Computed values

[AM05] Ti3Co4Al5 in Pm, neutral Al-on-Ti antisite (site 2 of 3), 24-atom cell: average DOS within approximately ±0.4 eV of the Fermi level = 0.691 states/eV per atom
[PBE] Co₃PtSi₄ in R3, No. 146, Ni(Si) (next to 6 Co, 1 Pt and 6 Si), 6.25% Ni substitution: average DOS within approximately ±0.4 eV of the Fermi level = 0.379 states/eV per atom
[PBEsol] BaHfAl₄ in R3m, No. 160, neutral V(Hf), 24-atom simulation cell, +1% equibiaxial strain parallel to (111): average DOS within approximately ±0.4 eV of the Fermi level = 0.626 states/eV per atom
[PBEsol] Hf₂Ti₃CN₄ in R3m, No. 160, neutral Ti(Hf) (next to 3 C and 3 N), periodic cell with 40 atoms: average DOS within approximately ±0.4 eV of the Fermi level = 0.349 states/eV per atom
[rev-vdW-DF2] NbW2MoS8 in Pmm2, neutral Nb-on-W antisite (site 1 of 2), 24-atom cell: average DOS within approximately ±0.4 eV of the Fermi level = 0.288 states/eV per atom
[PBEsol] Ta₃Nb₂C₅ in C2/m, No. 12, neutral V(Ta) (site 2 of 2), periodic cell with 30 atoms: average DOS within approximately ±0.4 eV of the Fermi level = 0.280 states/eV per atom
[PBEsol] CdSnSb₂ in P3m1, No. 156, neutral V(Sb) (next to 3 Cd and 1 Sn), periodic cell with 36 atoms: average DOS within approximately ±0.4 eV of the Fermi level = 0.259 states/eV per atom
[revPBE] PdNiGeSi in Pmm2, Sn substituting for Ge, 25% Sn: average DOS within approximately ±0.4 eV of the Fermi level = 0.307 states/eV per atom
[PBEsol] SnSi5Ge5C in Pm, neutral Cu interstitial, 24-atom cell: average DOS within approximately ±0.4 eV of the Fermi level = 0.148 states/eV per atom
[RPBE] HfTi3N4 in R-3m: average DOS within approximately ±0.4 eV of the Fermi level = 0.381 states/eV per atom
[r²SCAN] La₄BiSb in I4mm, No. 107, As(Sb), 1 out of 5: average DOS within approximately ±0.4 eV of the Fermi level = 1.072 states/eV per atom
[WC] VCrB₄ in Immm, No. 71: average DOS within approximately ±0.4 eV of the Fermi level = 0.489 states/eV per atom
[PW91] W₃GeSi₅ in Fmm2, No. 42, Ga(Si) (next to 3 Ge, 2 Si and 5 W), 1 out of 15: average DOS within approximately ±0.4 eV of the Fermi level = 0.189 states/eV per atom
[r²SCAN] ThFe₂CSi in Cmcm, No. 63, neutral V(Th), periodic cell with 30 atoms (remark: doubtful): average DOS within approximately ±0.4 eV of the Fermi level = 0.567 states/eV per atom, spin polarisation near the Fermi level = -5.88 %, total spin magnetic moment of the cell = 1.505 Bohr magnetons, largest single-site spin moment (m_max) = 2.009 Bohr magnetons
[PBEsol] WSi2 in Immm, neutral C interstitial, under -0.5% of biaxial strain in the (100) plane, 27-atom cell: average DOS within approximately ±0.4 eV of the Fermi level = 0.160 states/eV per atom
[PBE] Sc2Ta2Al3GaSi4 in C2: average DOS within approximately ±0.4 eV of the Fermi level = 0.653 states/eV per atom, ScTaGa₂Si₂–ScTaAl₂Si₂ mixing energy (C2 endmembers as reference) = 0.901 meV per atom
[PBE] WMo in Imma, No. 74, neutral V(W), periodic cell with 36 atoms: average DOS within approximately ±0.4 eV of the Fermi level = 0.562 states/eV per atom
[LAK] Co₃NiSi₈ in Pm3̄m, No. 221, neutral V(Si), periodic cell with 24 atoms: average DOS within approximately ±0.4 eV of the Fermi level = 0.335 states/eV per atom
[PBEsol] Fe8S4Te3Se, sheet: average DOS within approximately ±0.4 eV of the Fermi level = 0.703 states/eV per atom
[PBE] W₅Mo in Cmmm, No. 65, Ta(W) (site 2 of 3), 10% Ta substitution: average DOS within approximately ±0.4 eV of the Fermi level = 0.461 states/eV per atom
[vdW-DF-C09] ZrSnSe₄ in P2/m, No. 10, Nb(Sn), 1 out of 4: average DOS within approximately ±0.4 eV of the Fermi level = 0.262 states/eV per atom
[PBEsol] ScGaSb2 in R-3m, Zn substituting for Ga, 25% Zn: average DOS within approximately ±0.4 eV of the Fermi level = 0.653 states/eV per atom
[PBE] SrHfNi₂Sb₂ in R3m, No. 160, neutral Sb(Hf), periodic cell with 24 atoms: average DOS within approximately ±0.4 eV of the Fermi level = 0.283 states/eV per atom
[LDA] Ge5Si2C in P3m1, under -0.5% of biaxial strain in the (0001) plane (on the ordered crystal's own axes): average DOS within approximately ±0.4 eV of the Fermi level = 0.112 states/eV per atom